First-principles data

* NaCl-type MgO supercell (16 f.u.) with 2 Sc substituting for Mg and 1 Mg vacancy, lowest arrangement found, stress-free, space group Fmm2, pseudocubic axes a ≤ b ≤ c: LDA (remark: not checked against measurements; includes local shifts around the defects) mean polar displacement of Mg along a 0.007 Å, mean polar displacement of Mg along b 0.007 Å, mean polar displacement of Mg along c 0.000 Å, ionic polarization from formal charges 0.2 μC/cm²